| compound | case | functional | remark | result |
|---|---|---|---|---|
| Al–CH3 bond cleavage in adsorbed Al(CH3) to give adsorbed fragments on Pt(111) | - | rev-vdW-DF2 | this method puts whole depositions too far uphill | reaction energy (each species adsorbed separately) 0.55 eV |
| wurtzite GaN with Mg on 16.7% of the cation sites and Ti on 16.7% of the cation sites | (0001) film at +2% biaxial strain, one quasi-random Ga32Mg8Ti8N48 cell, uniform polarization reversal through the layered hexagonal structure | PBEsol | the same calculation in r2SCAN+rVV10 missed its lab check; real films switch at far lower fields | intrinsic coercive field from the path's steepest slope (forward) 19.9 MV/cm; intrinsic coercive field from the path's steepest slope (backward) 20.1 MV/cm |
| anatase titanium(IV) oxide | Mn_Ti center, charge +1, spin 2, about Cs symmetry, nucleus: O with 3 Ti at 1.92 to 2.00 Å, 4.27 Å from the atom with the most spin, mean of 2 alike | HSE06 | a lower, rearranged state exists; a state with opposed spins is lower; the ground state is unsure | net p spin on the atom (in its PAW sphere) 0.030 electrons |
| gaseous Fe(acac)3 | name: tris(acetylacetonato)iron | binary-encounter-Bethe (BEB) theory on Hartree-Fock orbitals with an ωB97M-V threshold | not checked against measurements; its ionization threshold is unsure | peak total electron-impact ionization cross section 44.7 Å²; electron energy at the peak of the ionization cross section 83 eV |